{"formula": "defect complex of an oxygen vacancy and an added sulfur atom near the a-Al2O3/a-InGaZnO4 heterointerface", "case": "2.4 Å deep in a-InGaZnO4, measured from interface 1", "xc": "hybrid DFT (HSE06)", "remark": "one site in one model; this method missed its lab check", "isotropic S-33 hyperfine coupling of the atom with the most spin (charge state +1) [MHz]": 54.0}